Computed values

Hf3SiO8 (#215)
functional: r2SCAN+rVV10
r2SCAN+rVV10 work of adhesion Wad with Al(111): 1.36 J/m^2
adhesion-to-cohesion ratio for contact with aluminum (111) at the r²SCAN-rVV10 level: 0.62

LaMg6Ge2 (P4/mmm)
functional: r2SCAN+rVV10
r2SCAN+rVV10 work of adhesion Wad with Al(111): 1.39 J/m^2
adhesion-to-cohesion ratio for contact with aluminum (111) at the r²SCAN-rVV10 level: 0.636